[r2SCAN] corundum (aluminium oxide), silicon–zinc defect pair (SiAl–ZnAl) (remark: some electrons of Si_Al–Zn_Al(-4) may be the host's own; Si_Al–Zn_Al(-4) may not be converged): metastable transition level above valence band (-3/-4) = 7.45 eV
[HSE06] ordered Hf0.5Zr0.5O2 (space group Pc), vacancy–hydrogen defect pair (V_Zr–H_i), an ordered alloy (remark: v_Zr can rearrange into a lower defect): binding energy (positive if they attract) (v_Zr(-2) + H_i(+1) → v_Zr–H_i(-1)) = 1.79 eV, binding energy (positive if they attract) (v_Zr(-4) + H_i(+1) → v_Zr–H_i(-3)) = 2.30 eV
[r2SCAN] Fe2Co3Ni2 (space group C2/m), (100)-oriented surface, Fe-terminated, with Co beneath: moment within spheres of topmost atoms (Fe) = 3.18 μB, moment within spheres of topmost atoms (Co) = 2.04 μB, moment within spheres of topmost atoms (Ni) = 0.78 μB
[r2SCAN] tetragonal MnFeAs, (110)-oriented surface, terminated by a half-occupied layer of Fe, with MnAs beneath: surface energy = 1.12 J/m2
[r2SCAN] CoGa2Se4 (space group I-4), (001)-oriented surface, terminated by a half-occupied layer of Ga, with 2 Se beneath, from the bulk band edges: ionization energy = 5.94 eV
[r2SCAN] CaGa2P2 (space group P6_3/mmc), self-trapped hole polaron (remark: no self-trapped carrier was found): trapping energy = 0.00 eV
[r2SCAN] half-Heusler TiPtSn (space group F-43m), (111) surface, ending in Sn over Pt, from the bulk band edges: ionization energy = 4.48 eV
[r2SCAN+rVV10] BaAg2VSe3S (space group P1), (1-11) surface, ending in Se over Se and BaAg2V and, on the other side, ending in SeS over BaAg2V: mean surface energy = 0.39 J/m², mean tensile surface stress averaged over directions = 0.9 N/m
[r2SCAN] Sr2CuGe2O7 (space group P-42_1m), (110)-oriented surface, Sr-terminated, with 2 O beneath, from the bulk band edges: ionization energy = 4.58 eV
[r2SCAN+rVV10 with HSE06 band edges] CsErCdTe3 (space group Cmcm), N on Te's site, site 8f at 0 0.38 0.54, in the growth that favours it most (remark: further charges may be stable): formation energy with Fermi level at valence band top (charge +1) = 2.39 eV, formation energy with Fermi level at valence band top (charge -1) = 2.94 eV
[r2SCAN] MgSnP2 (space group I-42d), (110)-oriented surface, MgSnP2-terminated, with MgSnP2 beneath, from the bulk band edges: electron affinity = 3.85 eV
[r2SCAN with HSE06 band edges] Ti(SeO3)2 (space group P21/c), V on Ti's site: transition level above valence band (+1/0) = 1.94 eV, transition level below conduction band (+1/0) = 2.09 eV, transition level above valence band (0/-1) = 2.81 eV, transition level below conduction band (0/-1) = 1.22 eV
[r2SCAN+rVV10 with HSE06 band edges] AgAlTe2 (space group I-42d), Te vacancy, in the growth that favours it most: formation energy with Fermi level at valence band top (charge +2) = 1.64 eV, formation energy with Fermi level at valence band top (charge +1) = 2.53 eV, formation energy with Fermi level at valence band top (charge 0) = 2.18 eV, formation energy with Fermi level at valence band top (charge -1) = 3.26 eV, formation energy with Fermi level at valence band top (charge -2) = 4.84 eV, formation energy with Fermi level at valence band top (charge -3) = 7.49 eV
[PBE0] h-BN (space group P63/mmc), C on N's site next to interstitial H (remark: C_N–H_i(-2) is lower with its parts further apart): transition level above valence band (0/-2) = 5.28 eV
[r2SCAN+rVV10] MgHg3S4 (space group P-43m), neutral S vacancy, S-rich: defect formation energy = 1.83 eV
[r2SCAN with HSE06 band edges] SrSi7N10 (space group Pc), S on N's site, site 2a at 0.2 0.16 0.33, in the growth that favours it most: formation energy with Fermi level in mid gap = 2.39 eV